Calculations on a freestanding ZrO₂ membrane with (1̄11) faces and 10 cation layers, derived from the monoclinic P21/c polymorph (nothing adsorbed on either face) with r2SCAN+rVV10 (remark: not checked against measurements) yield an effective CN in cation plane 1, numbered from the surface inward and averaged over both faces of 5.8, an effective CN in cation plane 2, numbered from the surface inward and averaged over both faces of 6.8, an effective CN in cation plane 3, numbered from the surface inward and averaged over both faces of 6.7, an effective CN in cation plane 4, numbered from the surface inward and averaged over both faces of 6.7 and an effective CN in cation plane 5, numbered from the surface inward and averaged over both faces of 6.7.